Y<sub>3</sub>RuSi<sub>3</sub> (#12)
functional: DFT-r2SCAN
formation energy: -0.92 eV/atom